First-principles data

| crystal | system | theory | remark | number of contacts from film O to electrode Cu, normalized by interface area [per nm²] | closest O(film)···Cu(electrode) contact [Å] | mean contact distance d(O_film–Cu_electrode) [Å] | number of contacts from film Ti to electrode Cu, normalized by interface area [per nm²] | closest Ti(film)···Cu(electrode) contact [Å] | mean contact distance d(Ti_film–Cu_electrode) [Å] |
|---|---|---|---|---|---|---|---|---|---|
| tetragonal (P4mm) PbTiO3(001) sandwiched between short-circuited Cu(001) electrodes | 17 cation planes, TiO2-terminated, fcc Cu strained to the film, abrupt single-domain model, at the interface the polarization points away from | r²SCAN+rVV10 | not checked against measurements; the electrode is strained by up to 8.7% | 13.3 | 1.94 | 1.94 | 26.6 | 2.95 | 2.95 |